We ran GGA-PBEsol on ZnCdSe4 (P21/c) and found that its volume is 22 Å³/atom.
When tetragonal FeZrF6 (P4/mmm, #123) (P4/mmm-ordered, unlike-pair fraction 33%) is calculated with PET-OMat-S (machine-learned potential), the volume is 18 Å³/atom.